Calculated properties

Task: estimate the r2SCAN+rVV10 result for a 4-atom W cluster on Ti(0001) (lowest form found, unreacted with the surface) (remark: this method missed its lab check; rests on an intact structure that is metastable against reacting with the surface; the slab's magnetism may be an artefact).
Answer: ΔE for detaching one adatom to infinite separation on the surface 1.54 eV

Q: What does r2SCAN+rVV10 give for Ta5 cluster adsorbed on clean TiN(100) (putative global minimum, unreacted with the surface) (remark: this method missed its lab check; the program warned about an electronic state)?
A: The ΔE for detaching one adatom to infinite separation on the surface is 2.10 eV.

Q: What does r2SCAN+rVV10 give for an adsorbed copper cluster of 5 atoms on clean α-MoO3(010) (putative global minimum, unreacted with the surface) (remark: this method missed its lab check; may include a change of the surface itself; an atom lies within the surface; the program warned about an electronic state)?
A: The ΔE for detaching one adatom to infinite separation on the surface is -0.43 eV.

Q: What does r2SCAN+rVV10 give for a 5-atom Ti cluster on α-cristobalite SiO2(101) with 4.9 F per nm² (lowest form found, unreacted with the surface) (remark: this method missed its lab check; may include a change of the surface itself; rests on an intact structure that is metastable against reacting with the surface)?
A: The ΔE for detaching one adatom to infinite separation on the surface is 2.93 eV.

Q: What does GGA-PBEsol give for a 5-atom molybdenum nucleus on the surface of monolayer MoSe2 (putative global minimum, unreacted with the surface) (remark: the same calculation in r2SCAN+rVV10 missed its lab check; rests on an intact structure that is metastable against reacting with the surface)?
A: The ΔE for detaching one adatom to infinite separation on the surface is 3.87 eV and the splitting energy into 3-atom + 2-atom adsorbed clusters is 4.47 eV.

Q: What does GGA-PBEsol give for a cluster of 3 Pd atoms on Si(111) with each top Si atom bonded to one CH3 (putative global minimum, unreacted with the surface) (remark: the same calculation in r2SCAN+rVV10 missed its lab check; may include a change of the surface itself; an atom lies within the surface; includes the cost of raising sunken adatoms to the surface; a much lower form may have been missed; rests on an intact structure that is metastable against reacting with the surface)?
A: The ΔE for detaching one adatom to infinite separation on the surface is -1.61 eV.

Q: What does rev-vdW-DF2 give for a 5-atom Rh cluster on a free monolayer of MoS2, with one top S in 16 missing (lowest form found, unreacted with the surface) (remark: the same calculation in r2SCAN+rVV10 missed its lab check; each separated part has a vacancy of its own; rests on an intact structure that is metastable against reacting with the surface)?
A: The ΔE for detaching one adatom to infinite separation on the surface is -0.82 eV.

Task: estimate the r2SCAN+rVV10 result for In6 cluster adsorbed on clean ZrN(100) (putative global minimum, unreacted with the surface) (remark: this method missed its lab check; the program warned about an electronic state).
Answer: ΔE for detaching one adatom to infinite separation on the surface 0.28 eV

Q: What does r2SCAN+rVV10 give for a 4-atom Ru cluster on bare RuO2(110) (lowest form found, unreacted with the surface) (remark: this method missed its lab check; rests on an intact structure that is metastable against reacting with the surface; the slab's magnetism may be an artefact)?
A: The ΔE for detaching one adatom to infinite separation on the surface is 2.31 eV and the splitting energy into 2-atom + 2-atom adsorbed clusters is 2.47 eV.

Task: estimate the GGA-PBEsol result for a 6-atom W cluster on bare β-Si3N4(0001) (lowest form found, unreacted with the surface) (remark: the same calculation in r2SCAN+rVV10 missed its lab check; an atom lies within the surface; rests on an intact structure that is metastable against reacting with the surface; the surface is metastable, as it has a lower form).
Answer: ΔE for detaching one adatom to infinite separation on the surface -0.07 eV

Q: What does r2SCAN+rVV10 give for Ta4 cluster adsorbed on clean TaC(100) (putative global minimum, unreacted with the surface) (remark: this method missed its lab check; rests on an intact structure that is metastable against reacting with the surface)?
A: The ΔE for detaching one adatom to infinite separation on the surface is 3.41 eV.

Task: estimate the r2SCAN+rVV10 result for a cluster of 6 molybdenum atoms on adsorbate-free CoSi2(111) whose surface is a Si-Co-Si trilayer (putative global minimum, unreacted with the surface) (remark: this method missed its lab check; a larger cell may hold a lower, longer shape; rests on an intact structure that is metastable against reacting with the surface; the flat form isn't level).
Answer: ΔE for detaching one adatom to infinite separation on the surface -0.89 eV

Q: What does r2SCAN+rVV10 give for a supported Pt5 cluster on the bare (10-10) facet of ZnO in the wurtzite (B4) structure (putative global minimum, unreacted with the surface) (remark: this method missed its lab check; rests on an intact structure that is metastable against reacting with the surface)?
A: The ΔE for detaching one adatom to infinite separation on the surface is 1.94 eV and the splitting energy into 3-atom + 2-atom adsorbed clusters is 2.42 eV.

Task: estimate the r2SCAN+rVV10 result for an adsorbed iridium cluster of 6 atoms on clean α-Al2O3(0001) (putative global minimum, unreacted with the surface) (remark: this method missed its lab check; the program warned about an electronic state).
Answer: ΔE for detaching one adatom to infinite separation on the surface 3.68 eV

Task: estimate the r2SCAN+rVV10 result for a 4-atom Cu cluster on bare Ge(100), with buckled dimers (p(2×2)) (lowest form found, unreacted with the surface) (remark: this method missed its lab check; an atom lies within the surface; may include a change of the surface itself; includes the cost of raising sunken adatoms to the surface).
Answer: ΔE for detaching one adatom to infinite separation on the surface 0.50 eV

Task: estimate the r2SCAN+rVV10 result for a 3-atom iridium nucleus on the surface of monolayer WSe2 (putative global minimum, unreacted with the surface) (remark: this method missed its lab check; rests on an intact structure that is metastable against reacting with the surface).
Answer: ΔE for detaching one adatom to infinite separation on the surface 2.41 eV

Q: What does GGA-PBEsol give for a 3-atom Pd cluster on bare β-Mo2N(001) (lowest form found, unreacted with the surface) (remark: the same calculation in r2SCAN+rVV10 missed its lab check; rests on an intact structure that is metastable against reacting with the surface)?
A: The ΔE for detaching one adatom to infinite separation on the surface is 0.34 eV.

Task: estimate the r2SCAN+rVV10 result for a 5-atom Ta cluster on monolayer 1T-HfS2 (lowest form found, unreacted with the surface) (remark: this method missed its lab check; rests on an intact structure that is metastable against reacting with the surface; the program warned about an electronic state).
Answer: ΔE for detaching one adatom to infinite separation on the surface 1.52 eV

Q: What does RPBE give for Rh5 cluster on Ir(111) (putative global minimum, unreacted with the surface) (remark: the same calculation in r2SCAN+rVV10 missed its lab check; a larger cell may hold a lower, longer shape; its magnetic state differs between methods)?
A: The ΔE for detaching one adatom to infinite separation on the surface is 0.75 eV.

Q: What does RPBE give for Rh6 cluster adsorbed on clean TiC(100) (putative global minimum, unreacted with the surface) (remark: the same calculation in r2SCAN+rVV10 missed its lab check; a larger cell may hold a lower, longer shape; rests on an intact structure that is metastable against reacting with the surface)?
A: The ΔE for detaching one adatom to infinite separation on the surface is 1.20 eV, the splitting energy into 4-atom + 2-atom adsorbed clusters is 1.22 eV and the splitting energy into 3-atom + 3-atom adsorbed clusters is 1.31 eV.

Q: What does GGA-PBEsol give for a 4-atom Ta cluster on Cu(111) (lowest form found, unreacted with the surface) (remark: the same calculation in r2SCAN+rVV10 missed its lab check; rests on an intact structure that is metastable against reacting with the surface)?
A: The ΔE for detaching one adatom to infinite separation on the surface is 3.10 eV.

Q: What does GGA-PBEsol give for a 6-atom Co cluster on bare θ-TaN(0001), ending in Ta (lowest form found, unreacted with the surface) (remark: the same calculation in r2SCAN+rVV10 missed its lab check; the program warned about an electronic state)?
A: The ΔE for detaching one adatom to infinite separation on the surface is 0.45 eV.

Q: What does r2SCAN+rVV10 give for a cluster of 3 platinum atoms on the ruthenium (0001) surface with a quarter monolayer of oxygen ordered (2×2) in hcp hollow sites (putative global minimum, unreacted with the surface) (remark: this method missed its lab check; rests on an intact structure that is metastable against reacting with the surface; the program warned about an electronic state; the slab's magnetism may be an artefact)?
A: The ΔE for detaching one adatom to infinite separation on the surface is 0.72 eV.